Simulation summary

Formula  Space group  Theory  Result
SrMgGe2O6  C2/c  r2SCAN meta-GGA  rms displacement along one axis at 0 K (Sr) 0.040 Å; rms displacement along one axis at 0 K (Mg) 0.050 Å; rms displacement along one axis at 0 K (Ge) 0.035 Å; rms displacement along one axis at 0 K (O) 0.056 Å
Cr2Te2BrCl  Pmm2  r2SCAN+rVV10  rms displacement along one axis at 0 K (Cr) 0.045 Å; rms displacement along one axis at 0 K (Te) 0.037 Å; rms displacement along one axis at 0 K (Br) 0.049 Å; rms displacement along one axis at 0 K (Cl) 0.059 Å
cesium manganese trichloride  R-3m  r2SCAN+U+rVV10  rms displacement along one axis at 0 K (Cs) 0.051 Å; rms displacement along one axis at 0 K (Mn) 0.051 Å; rms displacement along one axis at 0 K (Cl) 0.063 Å
γ-manganese tetraphosphide  -  r2SCAN meta-GGA  rms displacement along one axis at 0 K (Mn) 0.034 Å; rms displacement along one axis at 0 K (P) 0.042 Å